Calculations on AgGa₄AlSe₈ in P4̄2m with MACE-MPA-0+D3(BJ) (machine-learned potential) yield a bulk elastic modulus of 41 GPa.
Calculations on CsCrTe₂ in R3m (-0.5% biaxial strain in the (0001) plane) with DFT (PBEsol) yield a magnetic moment per atom of 0.75 Bohr magnetons per atom.
With DFT (r2SCAN), we obtain for ZrRuCoGa in F4̄3m a Θ_D (elastic) of 441.9 K.
With DFT (LDA), we obtain for Ni3Cu2Ga in Cmmm (+3% uniaxial strain along [001]) a density of states within about 0.2 eV of the Fermi energy of 0.603 states/eV per atom.
Calculations on Ca2SnO4 in Pbam (+3% biaxial strain in the (010) plane, other dimensions held) with rigid-ion Morse (force field) yield a strain energy E_s of 21.60 meV/atom and a mean biaxial stress (tension positive) of 8.066 GPa.
Calculations on Ti3MoC4 in I4/mmm with hybrid DFT (HSE06) yield a formation enthalpy of -0.80 eV atom⁻¹.
Calculations on β-copper pyroarsenate (+0.8% uniaxial strain along [001]) with DFT (PBEsol) yield a magnetic moment per atom of 0.16 Bohr magnetons per atom.
Calculations on K₂Ru₄As₃P in Amm2 with SevenNet-l3i5 (machine-learned potential) yield a formation enthalpy of -0.49 eV atom⁻¹.
With OFR2, we obtain for TiMo₂Si₃C₆ in P3m1 a density of states within about 0.4 eV of the Fermi energy of 0.323 states/eV per atom.
With r²SCAN+SOC, we obtain for NbWMn₄ in P3̄m1 (+3% biaxial strain in the (0001) plane) (remark: doubtful: the average over energy may be far from the value at the Fermi level itself, and can even change the other way) a density of states within about 0.4 eV of the Fermi energy of 1.351 states/eV per atom.
Calculations on Hf₂TaS₅Te in Cm with rev-vdW-DF2 yield a density of states within about 0.2 eV of the Fermi energy of 0.345 states/eV per atom.
Calculations on Y₂Zn₂Cd in P4/mbm (on the lattice of Y2Zn2In) with DFT (r2SCAN) (remark: doubtful) yield a density of states within about 0.2 eV of the Fermi energy of 0.922 states/eV per atom.